- Y2Cr3O12 [C222], wavelength: 193: HSE06 with independent particles, at long wavelengths static refractive index (HSE06, independent-particle approximation) 1.93, static-limit birefringence Δn(0) at the HSE06 independent-particle level 0.075